Calculated properties

Crystal & System & Theory & Remark & Overall barrier (largest rise from any state to a later one, desorption included) [eV] \\
\hline
amorphous SiO2 surface with 4.1 OH groups per square nanometer & reaction O-H* + SiH(NMe2)3 → O-Si(NMe2)3* + H2 (first ligand exchange), 1.45 nm² cell & r2SCAN+rVV10 & this method missed its lab check on barriers; includes a rearrangement after desorption; one patch of a glass that a learned potential made & 1.75 \\
hydroxylated m-HfO2 (001) surface, bridging OH density 7.6 nm⁻² & etch step *Hf + *OH + HCl(g) + H2O(g) → *Hf-Cl + H2O(g) + H2O(g) (HCl turning OH into H2O, with H2O as the proton's relay), 1.06 nm² cell & ωB97M-V//r2SCAN+rVV10 & not checked against measurements; a better way to the gas may need less; no saddle was found & 2.01 \\